DFT results

Q: What does r2SCAN+rVV10 give for the band of the symmetric Si-O stretch of O bonded to two Si (mixed with the symmetric Si-C stretch of CH3 bonded to Si; one mode per cell) at the reacting site after the step O-H* + SiMe3(NMe2) → O-SiMe3* + HNMe2 on OH-functionalized Si(111) surface with one group bonded to each top-layer Si (1.2 nm² cell) (remark: not checked against measurements; an idealized termination; the product may have lower forms)?
A: The infrared intensity (per cell, field normal to the surface) is 0.1 km/mol.

Q: What does PBEsol give for the band of the Hf-O stretch of O bonded to Al and Hf (mixed with the Al-O stretch of O bonded to Al and Hf; one mode per cell) at the reacting site after the step Al-O-H* + HfCl4 → Al-O-HfCl3* + HCl (earlier: AlMe3 monomer binds at O-H and loses Me as CH4, then H2O replaces the grafted group's Me with OH, releasing CH4 (twice)) on Q³ α-cristobalite SiO2(101) surface (4.9 SiOH nm⁻²) (1.6 nm² cell) (remark: not checked against measurements; the product may have lower forms)?
A: The infrared intensity (per cell, field normal to the surface) is 61 km/mol.

Task: estimate the rev-vdW-DF2 result for the band of the skeletal bend at N bonded to two C and two Cu (mixed with the rock of CH3 bonded to N; the higher in wavenumber of 2 such; one mode per cell) at the reacting site after the step SiMe3(NMe2) → SiMe3* + NMe2* on uncovered (111) face of copper (0.9 nm² cell) (remark: not checked against measurements; the product may have lower forms).
Answer: infrared intensity (per cell, field normal to the surface) 0.2 km/mol

Q: What does PBEsol give for the band of the antisymmetric N-C stretch of CH3 bonded to N (mixed with the rock of CH3 bonded to N; the higher in wavenumber of 2 such; one mode per cell) at the reacting site before the step SiMe3* → SiMe2* + Me* (earlier: SiMe3(NMe2) dissociates at its bond to NMe2) on uncovered (111) face of aluminum (1.1 nm² cell) (remark: not checked against measurements)?
A: The infrared intensity (per cell, field normal to the surface) is 0.0 km/mol.

Q: What does PBEsol give for the band of the antisymmetric W-F stretch of F bonded to Ru and W (the higher in wavenumber of 2 such; one mode per cell) at the reacting site after the step WF6 → WF5* + F* on uncovered (0001) face of ruthenium (1.0 nm² cell) (remark: not checked against measurements; the product may have lower forms)?
A: The infrared intensity (per cell, field normal to the surface) is 0.0 km/mol.

Task: estimate the r2SCAN+rVV10 result for the band of the wag of NH2 bonded to Hf and Si (mixed with the symmetric N-C stretch of CH3 bonded to N; one mode per cell) at the reacting site after the step N-H* + Hf(NMe2)4 → N-Hf(NMe2)3* + HNMe2 on β-Si3N4(10-10) (NH2: 4.5 nm⁻², NH: 4.5 nm⁻²) (1.3 nm² cell) (remark: not checked against measurements; the product may have lower forms).
Answer: infrared intensity (per cell, field normal to the surface) 79 km/mol

Q: What does r2SCAN+rVV10 give for the band of the Ir-H stretch of IrH bonded to 9 Ir (one mode per cell) at the reacting site before the step Me* + H* → CH4 (earlier: CH4 dissociates at a bond to H) on bare Ir(111) (1.0 nm² cell) (remark: not checked against measurements)?
A: The infrared intensity (per cell, field normal to the surface) is 0.5 km/mol.

Q: What does PBEsol give for the band of the S-H stretch of weakly hydrogen-bonded SH bonded to Si and Zn (one mode per cell) at the reacting site after the step S-H* + SiMe3(NMe2) → S-SiMe3* + HNMe2 on zinc-blende ZnS(110) with 1 ML of H2S (one per surface Zn), one-third dissociated into SH and H (1.2 nm² cell) (remark: not checked against measurements; the product may have lower forms; rough, from few k-points)?
A: The infrared intensity (per cell, summed over both in-plane directions) is 500 km/mol.

Q: What does r2SCAN+rVV10 give for the band of the antisymmetric Hf-O stretch of O bonded to three Hf (mixed with the symmetric Hf-O stretch of OH bonded to two Hf; the 3rd highest in wavenumber of 3 such; one mode per cell) at the reacting site after the step O-H* + HfCl4 → O-HfCl3* + HCl on hydroxylated (001) surface of monoclinic HfO2 with 7.6 bridging OH groups per nm² (1.1 nm² cell) (remark: not checked against measurements; the product may have lower forms; less sure, as it couples to atoms that were held)?
A: The infrared intensity (per cell, field normal to the surface) is 1.2 km/mol.

Task: estimate the PBEsol result for the band of the O-H stretch of OH bonded to three La (one mode per cell) at the reacting site after the step O-H* + HfCl4 → O-HfCl3* + HCl on hydroxylated hexagonal La2O3(0001) surface with 10.0 OH/nm² (1.2 nm² cell) (remark: not checked against measurements; one of several forms of this termination; the product may have lower forms).
Answer: infrared intensity (per cell, field normal to the surface) 19 km/mol

Q: What does PBEsol give for the band of the wag of CH2 bonded to C and N (mixed with the umbrella of CH3 bonded to C; 2 modes per cell) at the reacting site before the step O-H* + O-SiH2(NEt2)* → (O)2SiH2* + HNEt2 (earlier: SiH2(NEt2)2 binds at O-H and loses NEt2 as HNEt2) on a-InGaZnO4 terminated by OH at an areal density of 6.9 nm⁻² (1.2 nm² cell) (remark: not checked against measurements; one small patch, and a learned potential made the glass; rough, from few k-points)?
A: The infrared intensity (per cell, summed over both in-plane directions) is 30 km/mol.

Task: estimate the r2SCAN+rVV10 result for the band of the Mo-O stretch of O bonded to Ge and Mo (one mode per cell) at the reacting site after the step MoO2Cl2 → MoO2Cl* + Cl* on bare buckled-dimer Ge(100)-p(2×2) surface (1.3 nm² cell) (remark: not checked against measurements; the product may have lower forms).
Answer: infrared intensity (per cell, field normal to the surface) 0.0 km/mol